First-principles data

According to SevenNet-0 (machine-learned potential), the Sc₂GaN₃(010) surface in Immm (t_film = 6.7 Å) has an E_surf of 1.01 J m⁻².

At the B3LYP level, Si-site In in willemite-II trisilicon tetranitride in I4̄3d (1 of 12 replaced) (remark: doubtful: the k-mesh, or the interpolation on it, may be too coarse) shows a calculated width of the largest electronic gap close to EF of 4.919 eV, a cell spin magnetic moment of 0.250 μB and a highest spin magnetic moment among all atomic sites of 0.025 μB. As measured, undoped Si3N4 (amorphous) has a band gap of 5.0 eV (stoichiometric).

At the PBEsol level, a neutral In vacancy in InAlO₃ in R32 (cell size N_atoms = 40) shows a cell spin magnetic moment of 3 μB and a highest spin magnetic moment among all atomic sites of 0.369 μB.

According to r²SCAN+D3(BJ)-ATM, Zn-site Cu (site 1 of 3) in MgCd₃Zn₄O₈ in Cm (12.5% Cu doping) has a cell spin magnetic moment of 1 μB and a highest spin magnetic moment among all atomic sites of 0.654 μB.

According to PBE+D3, Cd₄Hg₄Te₃SSe₄ in R3m (remark: doubtful: it includes the strain energy of another functional's geometry) has a heat of formation of -0.31 eV per atom.

According to PBE0@PBE, InI in Cmcm has a calculated lowest direct bandgap of 2.009 eV.

According to PBE+D3(BJ), I substituting for Se (site 2 of 4) in MoSSe in P3m1 (1 in 12) has a cell parameter a of 3.215 angstrom, a cell parameter along the c axis of 24.92 angstrom, an average distance from the dopant site to its 3 nearest neighbors of 2.768 angstrom and a change in cell volume per atom of 0.966 %.

At the PBE+D3(BJ) level, the (100) surface of Be2Cd3S4Te in I-4m2 (7.7 Å film) (remark: doubtful: it includes the strain energy of another functional's geometry) shows an E_surf of 0.45 J m⁻².